Simulation summary

Crystal  Space group  Functional  Computed band gap [eV]
FeCuNaF$_6$  C2/c  PBE  0.06